Calculations on a T-phase (P42/nmc) HfO2 (101) film with 6 layers of metal ions and vacuum on both sides (indices referred to a 3.6 × 3.6 × 5.2 Å cell, clean surfaces, 2 Nd substituting for Hf and 1 O vacancy per 45 Å² surface cell, dopants in the second cation layer from the surface) with r²SCAN+rVV10 (remark: not checked against measurements; the doped film is only metastable) yield a solution energy (taking up hexagonal Nd2O3 and giving off monoclinic HfO2) of -0.528 eV per Nd and a vacuum-level step change ΔΔE_vac (doped minus undoped, dopant side minus opposite side) of -1.35 eV.